First-principles data

When LaScO3 [P-3m1] is calculated with MACE-MPA-0+D3(BJ) (machine-learned potential) (remark: without LO-TO splitting), the highest Γ-point phonon frequency is 613 cm⁻¹.
We ran PET-OMAD-S (machine-learned potential) on cubic CsPbCl3 (remark: without LO-TO splitting) and found that its highest Γ-point phonon frequency is 137 cm⁻¹.
When ScZrVMn [Pmmm] is calculated with SevenNet-l3i5 (machine-learned potential) (remark: not the ground state; without LO-TO splitting), the highest Γ-point phonon frequency is 270 cm⁻¹.
When ScInN2 [C2/m] is calculated with DFT (PBE) (remark: without LO-TO splitting), the highest Γ-point phonon frequency is 565 cm⁻¹.
When Hg2Zn2SeTe3 [Pm] is calculated with Stillinger-Weber (force field) (remark: without LO-TO splitting), the highest Γ-point phonon frequency is 294 cm⁻¹.
We ran DFT-LDA on Cu2YGaS4 [I-4] (remark: without LO-TO splitting) and found that its highest Γ-point phonon frequency is 356 cm⁻¹.
When L12 Cu3Ag [Pm-3m] (+2% equibiaxial strain in (001), other strain components zero) is calculated with DFT (r2SCAN) (remark: without LO-TO splitting), the highest Γ-point phonon frequency is 212 cm⁻¹.
We ran GFN1-xTB (tight binding) on SiSn [P6_3mc] (uniaxial strain ε = -1% along [1-100]) (remark: without LO-TO splitting) and found that its highest Γ-point phonon frequency is 363 cm⁻¹.